{"formula": "Ba2Pb2SbSe2Br", "sg": "I4/mmm", "xc": "r2SCAN", "computed band gap [eV]": 0.57}
{"formula": "LiRhS2", "sg": "P-3m1", "xc": "LDA", "single-crystal elastic constant C13 [GPa]": 45.35, "single-crystal elastic constant C33 [GPa]": 89.89, "single-crystal elastic constant C44 [GPa]": 36.97, "Poisson's ratio (Voigt–Reuss–Hill average)": 0.268, "longitudinal wave speed c_L in a polycrystal [km/s]": 5.364, "shear sound speed (polycrystalline) [km/s]": 3.021}
{"formula": "TaMo3Ru4Au4", "sg": "Imm2", "xc": "MACE-MPA-0 (machine-learned potential)", "E_form [eV per atom]": 0.14}
{"formula": "CaLa2Cu", "sg": "P4/mmm", "xc": "HSE06", "remark": "doubtful: it includes the strain energy of another functional's geometry", "E_form [eV per atom]": -0.03}
{"formula": "ScZn2", "sg": "P6/mmm", "case": "-3% biaxial (0001) strain at constant perpendicular cell length", "xc": "rSCAN", "electronic density of states near the Fermi level (within about 0.2 eV) [states/eV per atom]": 0.532, "⟨v_F⟩ [10⁵ m/s]": 5.598}
{"formula": "AgPt", "sg": "P4/nmm", "xc": "PBEsol", "electron-phonon resistivity at 300 K [uOhm cm]": 10.6}
{"formula": "Ca3Hg2P4", "sg": "C2/m", "xc": "HSE06", "G_VRH [GPa]": 24.78, "Young's modulus (Voigt–Reuss–Hill average) [GPa]": 65.05, "Poisson's ratio (Voigt–Reuss–Hill average)": 0.313, "longitudinal wave speed c_L in a polycrystal [km/s]": 4.124, "shear sound speed (polycrystalline) [km/s]": 2.153, "Debye temperature from elastic wave velocities [K]": 254.9}
{"formula": "Cd2SnPbPSb3", "sg": "P1", "xc": "r2SCAN", "average distance between Pb and its 4 nearest neighbours [Å]": 2.854}
{"formula": "Ga2Si2O7", "sg": "Fd-3m", "case": "cell parameters taken from In2Si2O7", "xc": "r²SCAN+rVV10", "computed band gap [eV]": 1.44}
{"formula": "MgBe4S2Se3", "sg": "R3m", "xc": "PBEsol", "Debye temperature from elastic wave velocities [K]": 424.2}
{"formula": "ZnO (zinc oxide)", "sg": "P3m1", "xc": "QSGW", "computed lowest direct bandgap [eV]": 3.838, "experiment": "ZnO (P63mc): band gap = 3.3 eV (298 K)"}
{"formula": "ordered FeRh3Al0.5Ga1.5", "sg": "I4mm", "xc": "PBEsol", "computed band gap [eV]": 0.00}